{"compound": "SiGe (F-43m) with a substitutional selenium concentration of 1.5×10²¹ cm⁻³ (6.25% of the silicon sublattice)", "system": "ordered alloy, periodic array of neutral dopants, at the undoped r2SCAN lattice, a competing form, site symmetry 3m", "method": "r²SCAN", "remark": "not checked against measurements", "energy with respect to the energetically favoured geometry of site symmetry -43m [eV]": 0.45, "mean bond distance between the selenium atom and its first neighbours [Å]": 2.655, "minimum nearest-neighbor bond length d_min of Se [Å]": 2.483, "longest bond length around Se [Å]": 3.169, "distance of Se from the ideal lattice position [Å]": 0.98}